Calculated properties

hydroxylated β-Ga₂O₃(010) with a terminal-OH coverage of 5.8 per nm² and a bridging-OH coverage of 5.8 per nm², reaction O-H* + InEt3 → O-InEt2* + C2H6 (first ligand exchange), 1.37 nm² cell
functional: r²SCAN+rVV10
zero-point correction to the activation barrier (from the adsorbed state): -0.11 eV
zero-point correction to the transition-state energy (relative to the separated reactants): -0.10 eV
zero-point correction to the adsorption energy before reaction: 0.01 eV
zero-point correction to the reaction energy (from the separated reactants to the separated products): -0.01 eV

amorphous SiO₂ with 4.1 OH/nm², tetrakis(dimethylamido)hafnium adsorbed on a full inhibitor layer of trimethoxy(phenyl)silane (bound by SiPh(OMe)3 + H* → SiC8H11O2* + CH4O; 2.1 per nm²), 1.45 nm² cell
functional: transition-state theory on ωB97M-V//r²SCAN+rVV10
remark: not checked against measurements; one patch of a glass that a learned potential made; the slab has a lower form; with estimated vibrations
Arrhenius activation energy of molecular desorption (250 °C): 0.82 eV
log10 of the rate constant of molecular desorption in s⁻¹ (150 °C): 9.3
log10 of the rate constant of molecular desorption in s⁻¹ (250 °C): 11.2
log10 of the rate constant of molecular desorption in s⁻¹ (350 °C): 12.4

monoclinic HfO₂(010) sandwiched between TiN(001) electrodes with an excess of 7.5 O atoms/nm², Hf atom (bonded to 7 O at 2.08 to 2.26 Å; 5.5 Å into the monoclinic HfO2(010) from the electrode's outer plane) in a stack
functional: LAK ΔSCF on r²SCAN geometries
remark: atoms' shifts narrowly missed their lab check; one small model of the interface; the shift's zero is unsure by a few tenths of an eV; the frozen core made Hf's shifts 21% too large in test molecules
core-level Hf 4f binding-energy shift (relative to the mean line 3 to 5.5 Å from the metal in the monoclinic HfO2(010)): 0.24 eV

organosilicate glass (SiCOH) with CH2 as a quarter of its bridges (modelled as Si32C16O48H32), reaction Si-O + NH3 → Si-NH2 + H-O of one molecule with one Si-O bond, at one 1.62 Å bond picked for a low transition state, with the attacked Si bonded to 4 O, and the leaving O to 2 Si at an angle of 162° to the bond, in the product
functional: r²SCAN+rVV10
remark: the glass is a bond-switching model
distance from the attacked Si to the leaving O: 3.04 Å
distance from the attacked Si to the molecule's N: 1.69 Å
distance from the molecule's N to the transferred H: 3.38 Å
distance from the leaving O to the transferred H: 0.97 Å

reaction WClBr₃(g) + e⁻ → WBr₃⁻(g) + Cl(g)
functional: B2GP-PLYP-D3(BJ)//ωB97X-D3(BJ)
remark: not checked against measurements
thermochemical threshold energy at 0 K: 2.06 eV

reaction acac* + HI* → Hacac* + I* on Co(0001), Hacac: acetylacetone (enol), acac: acetylacetonate
functional: r²SCAN+rVV10//rev-vdW-DF2
remark: not checked against measurements
reaction energy (each species adsorbed separately): -1.30 eV

gas-phase dissociative electron attachment e⁻ + SiMe3(NHSiMe3) → SiMe2(NHSiMe3)⁻ + CH3
functional: r²SCAN-D4//ωB97X-D3(BJ)
remark: not checked against measurements
thermochemical threshold energy at 0 K: 2.76 eV

amorphous phase of InGaZnO₄ (3 K/ps quench), O atom (bonded to 3 In; 3.92 Å from the defect) at an O vacancy holding one H (charge +1; as H on metal; the missing O was bonded to 1 In, 1 Ga and 2 Zn; nearest metals Ga at 1.9 Å, Zn at 2.1 Å, Zn at 2.5 Å, In at 2.6 Å and Ga at 3.5 Å)
functional: HSE06 on r²SCAN geometries
remark: such values missed their lab check; a learned potential made the glass
quadrupole coupling C_Q of ¹⁷O: 3.65 MHz

gas-phase dissociative electron attachment e⁻ + VEtCl3 → VEtCl2⁻ (rearranged) + Cl
functional: B2GP-PLYP-D3(BJ)//ωB97X-D3(BJ)
remark: not checked against measurements; spin-contaminated
thermochemical threshold energy at 0 K: 1.34 eV

SrAg₂Ge₂ in I4/mmm, (001) top surface, current along [100], single crystal with fully diffuse surfaces
functional: r²SCAN + a Boltzmann size-effect model
remark: not checked against measurements; its bulk resistivity comes from a calculation that missed its lab check
square-wire resistivity at 295 K (5 nm wide): 54.5 μΩ cm
square-wire resistivity at 295 K (10 nm wide): 34.7 μΩ cm
square-wire resistivity at 295 K (20 nm wide): 24.7 μΩ cm

gaseous Cu(dmap)2⁺, singlet, cation of: bis(1-dimethylamino-2-propoxo)copper
functional: ωB97X-D3(BJ)
Cu-O distance (center to ligand): 1.787 Å
Cu-N distance (center to ligand): 1.927 Å
N-Cu-N angle: 178 degrees
smallest N-Cu-O angle: 89 degrees
largest N-Cu-O angle: 91 degrees
O-Cu-O angle: 179 degrees

Fe on W's site beside an adatom of H in free-standing monolayer 2H-WSe2
functional: r²SCAN+rVV10
remark: the same atoms are lower as another defect; a lower bound, as the guest's own compounds aren't counted; not checked against measurements
formation energy when neutral (W-rich, with Fe from bcc Fe and H from H2 gas): 3.02 eV
formation energy when neutral (Se-rich, with Fe from bcc Fe and H from H2 gas): 1.40 eV

oxygen-deficient Y-doped rutile TiO₂ (2 Ti-site Y and 1 O vacancy in 8 f.u.), lowest arrangement found, (110) film clamped to the lattice of SnO2, space group Imm2, the ideal rutile cell's axes a ≤ b, single domain at 0 K and fixed strain
functional: r²SCAN+rVV10 with PBEsol's Born charges and ε∞
remark: this method missed its lab check; for one orientation of the dopants; undoped rutile TiO2 comes out much too soft
lowest principal static permittivity: 13.8
middle principal static permittivity: 55.2
highest principal static permittivity: 61.5

Ta (tantalum) in Im-3m, free-standing 0.67 nm thick (111) film, 7 atomic layers
functional: PBEsol on rescaled r²SCAN geometries
remark: functionals differ widely on its moments
density of states at the Fermi level: 1.10 states/(eV atom)

zircon-type hafnium silicate, Al_Si center, charge -1, D2d symmetry, local vibrational mode: the only one, 2-fold degenerate, in a phonon gap
functional: r²SCAN
share of the mode's kinetic energy (on the defect's Al): 0.19
share of the mode's kinetic energy (on an O 1.73 Å from the defect's Al, the highest in share of 4 such): 0.16
share of the mode's kinetic energy (on an O 1.73 Å from the defect's Al, the 2nd highest in share of 4 such): 0.16
share of the mode's kinetic energy (on an O 1.73 Å from the defect's Al, the 3rd highest in share of 4 such): 0.16
share of the mode's kinetic energy (on an O 1.73 Å from the defect's Al, the 4th highest in share of 4 such): 0.16

splitting of chemisorbed CH₂C(CH)C(CH₂)CH₂ into adsorbed CH₂C(C)C(CH₂)CH₂ and a hydrogen adatom on Al-terminated RuAl(100)
functional: harmonic transition-state theory on optB88-vdW//rev-vdW-DF2
remark: the same calculation in rev-vdW-DF2 missed its lab check on barriers
log10 of the forward rate constant in s⁻¹ (200 °C): -1.7
log10 of the forward rate constant in s⁻¹ (300 °C): 1.0
log10 of the forward rate constant in s⁻¹ (400 °C): 2.8
log10 of the backward rate constant in s⁻¹ (300 °C, per site at unit coverages): 5.8

the gas-phase dissociation OsOCl4⁻ → OsOCl3 + Cl⁻
functional: ωB97M-V//ωB97X-D3(BJ)
remark: not checked against measurements
dissociation energy at 0 K: 2.63 eV

PtAg₃ in Pm-3m
functional: r²SCAN + spin-orbit coupling
remark: not checked against measurements
ballistic conductance per area (across the (001) plane): 0.655 ×10¹⁵ S/m²
ballistic conductance per area (across the (110) plane): 0.694 ×10¹⁵ S/m²
ballistic conductance per area (across the (111) plane): 0.686 ×10¹⁵ S/m²
ballistic conductance per area (mean over all planes): 0.672 ×10¹⁵ S/m²

pair of neutral Al and Pd atoms in vacuum, lowest electronic state found, classical scattering by the repulsive part of the potential, by centre-of-mass energy
functional: scalar-relativistic CCSD(T)
remark: not checked against measurements
momentum-transfer cross section (at 100 eV): 3.59 Å²
momentum-transfer cross section (at 300 eV): 2.21 Å²
momentum-transfer cross section (at 1000 eV): 1.10 Å²
momentum-transfer cross section (at 3000 eV): 0.529 Å²

gas-phase reaction SiEt(OMe)3 → SiH(OMe)3 + C2H4
functional: transition-state theory on ωB97M-V//PBE0-D3(BJ)
remark: not checked against measurements
log10 of the high-pressure rate constant in s⁻¹ (200 °C): -26.4
log10 of the high-pressure rate constant in s⁻¹ (300 °C): -19.6
log10 of the high-pressure rate constant in s⁻¹ (400 °C): -14.8

amorphous Si₂N₂O network, reaction Si-O + NH3 → Si-NH2 + H-O of one molecule with one Si-O bond, at one 1.64 Å bond picked as typical, with the attacked Si bonded to 1 O and 3 N, and the leaving O to 2 Si at an angle of 114° to the bond, in the product
functional: r²SCAN+rVV10
remark: a learned potential made the glass; other bonds change too; the attacked bond doesn't fully break
Bader charge of the attacked Si: 3.12 e
Bader charge of the leaving O: -1.56 e
Bader charge of the molecule's N: -1.66 e
Bader charge of the transferred H: 0.68 e

interstitial metal atom, K, in organosilicate low-k dielectric (SiCOH) with [CH3]/[Si] = 2/3, charge +1, mean over cells
functional: PBEsol on r²SCAN geometries
remark: not checked against measurements; the glass is a bond-switching model
barrier to migrate 10 Å from its lowest site: 0.83 eV

fourth transition state in the aqueous cleavage of the Si-O bond of Si(OSiH3)F2-OSiH3 (a cluster model of SiO2) by H2F3⁻, 3 further explicit waters, etchant at 1 mol/L, associative path; at this point: Si-O breaks
functional: B3LYP-D4/C-PCM
Si-O distance (bond to the leaving group): 2.802 Å
magnitude of the imaginary frequency: 40 cm-1

gaseous Fe(acnac)2, acnac: 4-methylamino-3-penten-2-onato
functional: ωB97M-V//PBE0-D3(BJ)
energy of the triplet relative to the quintet: 32.6 kJ/mol